DFT results

Formula  Symmetry  System  Functional  Result
ordered Zr0.5Hf0.5Si  P2_1/m  lattice parameters set to ZrTiSi2 values  BLYP  computed band gap 0.00 eV
aluminium chloride (AlCl3)  C2/m  2 GPa  PBE+D3(BJ)  computed band gap 4.96 eV
Co7Ge4  P-6m2  +1% isotropic strain within the (0001) plane  DFT (LDA)  strain normal to the (0001) plane -0.743 %
Li2PbNP  P4/mmm  lattice parameters set to Li2PbNAs values  r²SCAN+D3(BJ)  density of states within about 0.2 eV of the Fermi level 0.540 states/eV per atom
ordered Ta0.25Nb0.75As0.5P0.5  Cm  -1% isotropic strain within the (001) plane  DFT-r2SCAN  density of states within about 0.2 eV of the Fermi level 0.152 states/eV per atom; energy relative to the unstrained cell 3.301 meV/atom; mean in-plane stress, positive in tension -3.048 GPa
ZrTa2C3  C2/m  ordered C2/m structure  DFT-PBE  density of states within about 0.4 eV of the Fermi level 0.289 states/eV per atom; energy relative to the Immm order -9.711 meV/atom
CoNi3SiGe3  Pm  -  MACE-MPA-0 (machine-learned potential)  shear modulus (Hill average) 64.49 GPa; Young's modulus (Hill average) 168.2 GPa; Poisson's ratio (Hill average) 0.304; longitudinal speed of sound in a polycrystal 5.490 km/s; transverse speed of sound in a polycrystal 2.914 km/s; elastic Debye temperature 410.8 K
Sc6Co2In  Immm  -  DFT-PBE  largest spin moment on one atom 0.000 μB